Crystal  System  Theory  Remark  log10 of the net rate per site in s⁻¹ at 150 °C, ignoring competing reactions  log10 of the net rate per site in s⁻¹ at 250 °C, ignoring competing reactions  log10 of the net rate per site in s⁻¹ at 350 °C, ignoring competing reactions
amorphous SiO2 with 4.1 OH per nm²  reaction O-H* + Ta(NMe2)5 → O-Ta(NMe2)4* + HNMe2 (Ta(NMe2)5 = pentakis(dimethylamido)tantalum) at a full inhibitor layer of acetic acid (bound by AcOH + OH* → C2H3O2* + H2O; 3.4 per nm²), 1.45 nm² cell, gas at 10 Pa  transition-state theory on HSE06-D3(BJ)//r2SCAN+rVV10  not checked against measurements; one patch of a glass that a learned potential made; the slab has a lower form; with estimated vibrations  -18.5  -16.0  -14.2